r²SCAN predicts that hexagonal Sc2GaC [P63/mmc] has an E_f of -0.62 eV/atom.